First-principles data

We ran HISS on amorphous InGaZnO4 containing an O_i defect (site relaxing to an O–O peroxide dimer in the 0 charge state, with two Zn neighbors at 1.95 and 2.06 Å on one end, Ga at 1.90 Å and In at 2.32 Å on the other) (remark: a learned potential made the glass; not checked against measurements, and a related check on crystals missed; a single hole may be bound too weakly; one site in one model) and found that its (0/-1) CTL below the CBM is 0.12 eV, its (-1/-2) CTL below the CBM is 2.09 eV, its (0/-1) CTL above the VBM is 3.27 eV and its (-1/-2) CTL above the VBM is 1.30 eV.

When an isolated pair of neutral H and Ta atoms (lowest electronic state found, spin-unrestricted) is calculated with scalar-relativistic r²SCAN, the N_α − N_β at R = 0.3 Å is 6, the N_α − N_β at R = 0.35 Å is 6, the N_α − N_β at R = 0.4 Å is 6, the N_α − N_β at R = 0.45 Å is 4, the N_α − N_β at R = 0.5 Å is 4 and the N_α − N_β at R = 0.6 Å is 2.

When the reaction N-H* + MoO2Br2 → N-MoO2Br* + HBr at a full inhibitor layer of acetic acid (bound by AcOH + NH2* → C2H3O2* + NH3; 4.3 per nm²), less one molecule per cell, on amorphous Si3N4 surface with 4.3 NH2 nm⁻² and 4.3 NH nm⁻² (1.16 nm² supercell, gas pressure 10 Pa) is calculated with transition-state theory on optB88-vdW//r²SCAN+rVV10 (remark: not checked against measurements; its edge-sharing tetrahedra may be unusually reactive; one patch of a glass that a learned potential made; the slab has a lower form; with estimated vibrations), the log10 of the net rate per site in s⁻¹ at 250 °C, ignoring competing reactions is -0.2, the log10 of the net rate per site in s⁻¹ at 400 °C, ignoring competing reactions is -0.4 and the log10 of the net rate per site in s⁻¹ at 550 °C, ignoring competing reactions is -0.4.

When an isolated pair of neutral K and Se atoms (lowest electronic state found) is calculated with scalar-relativistic r²SCAN, the E(HOMO) at a distance of 0.5 Å is -3.56 eV, the E(HOMO) at a distance of 0.6 Å is -2.83 eV, the E(HOMO) at a distance of 0.7 Å is -3.37 eV, the E(HOMO) at a distance of 0.8 Å is -4.13 eV, the E(HOMO) at a distance of 0.9 Å is -2.73 eV and the E(HOMO) at a distance of 1 Å is -1.79 eV.

We ran transition-state theory on rev-vdW-DF2//r²SCAN+rVV10 on the reaction Hf(OtBu)4 → C16H35HfO4* + H* (by C-H scission; Hf(OtBu)4 = tetrakis(tert-butoxo)hafnium) at a full inhibitor layer of 3-hexyne (bound by hexyne → C6H9* + ½ H2; 2.7 per nm²), less one molecule per cell, on bare Cu(111) (1.48 nm² cell, gas at 10 Pa) (remark: not checked against measurements; assumes that the H is carried off; the inhibitors move aside, over an unknown barrier; with estimated vibrations) and found that its log10 of the net rate per site in s⁻¹ at 150 °C, ignoring competing reactions is -16.0, its log10 of the net rate per site in s⁻¹ at 250 °C, ignoring competing reactions is -14.0 and its log10 of the net rate per site in s⁻¹ at 350 °C, ignoring competing reactions is -12.6.

We ran DD-r²SCAN on H at an interstitial site paired with a N vacancy (H_i–V_N) in wurtzite aluminum nitride (energetically preferred configuration in each charge state) (remark: not checked against measurements) and found that its lowest principal value of the elastic dipole tensor for q = -1, E_F = E_VBM (positive = expansive) is -0.8 eV, its median eigenvalue of P_ij for q = -1 and E_F = E_v (positive = lattice expansion) is 4.1 eV and its most positive principal value of the elastic dipole tensor for charge state -1, Fermi level pinned at the VBM (positive for an expansive defect) is 8.5 eV.

We ran r²SCAN+rVV10 + harmonic transition-state theory on rescaled r²SCAN geometries and vibrations on B interstitial migration in titanium (P63/mmc, #194) (along the fastest diffusion direction, in the (001) plane) (remark: the same calculation in r2SCAN missed its lab check on diffusivities) and found that its log₁₀[D(100 °C)/(m² s⁻¹)] is -22.8, its log₁₀[D(400 °C)/(m² s⁻¹)] is -15.2, its log₁₀[D(800 °C)/(m² s⁻¹)] is -11.6, its activation energy for diffusion from the Arrhenius slope at 400 °C is 1.27 eV and its log10 of the diffusion pre-exponential factor D_0 (m²/s) at 400 °C is -5.7.

We ran harmonic transition-state theory on r²SCAN+rVV10//rev-vdW-DF2 on the formation of HCN* and H* from CHNH* on the Mo/N-terminated β-Mo2N(001) slab (remark: the same calculation in rev-vdW-DF2 missed its lab check on barriers) and found that its base-10 logarithm of the forward reaction rate constant in s⁻¹ at 200 °C is 2.5, its base-10 logarithm of the forward reaction rate constant in s⁻¹ at 300 °C is 4.4, its base-10 logarithm of the forward reaction rate constant in s⁻¹ at 400 °C is 5.8 and its log10 k_b (s⁻¹ per site, unit coverages) at 300 °C is 2.8.

When the Al_Ir-H_i pair in iridium (Fm-3m, #225) (separated by 1.83 Å, 3 host atoms adjacent to both, 3 Ir around H, 108-site supercell) is calculated with r2SCAN, the change in total relaxation volume on association of the two defects is 0.7 Å³, the maximum host-atom displacement is 0.08 Å, the partial charge on aluminum from Bader analysis is 2.25 e, the d_min(Al-Ir) is 2.59 Å, the distance of the aluminum atom from its nominal lattice position is 0.19 Å and the partial charge on hydrogen from Bader analysis is -0.31 e.

We ran DD-RSH-CAM on Li on Si's site in zinc-blende GeSi (F-43m) and found that its (0/-1) CTL above the VBM is 0.38 eV, its (0/-1) CTL below the CBM is 0.63 eV, its (-1/-2) CTL above the VBM is 0.65 eV and its (-1/-2) CTL below the CBM is 0.36 eV.

When cyclo[C(C(CH3)2)CHCHC(CH3)CHCH]* + O* → cyclo[C(C(CH2)(CH3))CHCHC(CH3)CHCH]* + OH* on Ru(10-11) is calculated with optB88-vdW//rev-vdW-DF2 (remark: the same calculation in rev-vdW-DF2 missed its lab check), the activation barrier from reactants adsorbed at infinite separation is 1.26 eV.

We ran LDA on r²SCAN+rVV10 geometries on a free-standing wurtzite (P6_3mc) GaN(0001) slab with 2 cation layers (2×2 cell, with 1 × (N³⁻ added on the positive face and N³⁻ taken off on the negative face) per 35 Å² cell, faces named by its polarization as cut) (remark: not checked against measurements; the film left that phase as it relaxed, and what it became depends on the search; the phase may yet survive in DFT) and found that its surface excess energy per unit area relative to the parent crystal, averaged over both sides is 2.448 J/m2, its relative energy (bulk P63mc wurtzite taken as zero) is 1341.9 meV per cation and its vacuum level step across the film (positive-polarization side minus negative-polarization side) is -0.35 eV.

When an O atom (bonded to 1 In and 2 Ga; 3.12 Å from the defect) at an O vacancy (charge +2; the missing O was bonded to 2 In and 2 Zn; nearest metals In at 2.0 Å, In at 2.2 Å, Zn at 2.7 Å, Zn at 3.2 Å and Zn at 3.7 Å) in amorphous In-Ga-Zn oxide (In:Ga:Zn = 1:3:2) is calculated with HSE06 on r²SCAN geometries (remark: such values missed their lab check; a learned potential made the glass), the ¹⁷O quadrupole coupling C_Q (eQV_zz/h) is 4.92 MHz.

We ran transition-state theory on r²SCAN+rVV10 (no better than guessing on published processes) on the initial uptake of tetrakis(dimethylamido)hafnium with no inhibitor on bare W(110) versus bare amorphous HfO2 (partial pressure of the precursor: 10 Pa) (remark: this method missed its lab check on sticking probabilities; first steps on ideal surfaces, not a film's selectivity; one patch of a glass that a learned potential made; this approach missed its lab check on selectivity; uptake on W(110) may be too high; uptake on bare HfO2 may be too high) and found that its log10 of the uptake rate on W(110) over that on bare HfO2 (150 °C) is 0.0, its log10 of the uptake rate on W(110) over that on bare HfO2 (250 °C) is 0.0 and its log10 of the uptake rate on W(110) over that on bare HfO2 (350 °C) is 0.0.

When rutile-type TiO2 with 2 substitutional Al on the Ti sublattice and 1 vacancy on the O sublattice per 8-formula-unit cell (epitaxial (110) film at 50% of the coherent strain on RuO2, lowest in energy of the configurations tested, space group Cm, referred to ideal rutile axes, a ≤ b) is calculated with PBEsol on r²SCAN+rVV10 geometries (remark: not checked against measurements), the mean Born effective charge Z*_aa of Al is 3.48 e, the site-averaged b-axis Born effective charge of aluminum is 3.48 e, the average Born effective charge of Al along the c axis is 3.51 e, the mean Born effective charge Z*_aa of Ti is 5.25 e, the site-averaged b-axis Born effective charge of titanium is 5.25 e and the average Born effective charge of Ti along the c axis is 6.30 e.

When the 90-degree Shockley partial in gallium phosphide (F-43m, #216) (Burgers vector 1/6⟨112⟩, line along ⟨110⟩, glide plane (111), core structure: glide set, with the double-period reconstruction, dipole array with cores 19 Å apart) is calculated with r2SCAN (remark: not checked against measurements), the length of the most compressed Ga-P bond, P core is 2.29 Å, the largest Ga–P bond distance at the P core is 2.49 Å and the d_P-P (P core) is 2.25 Å.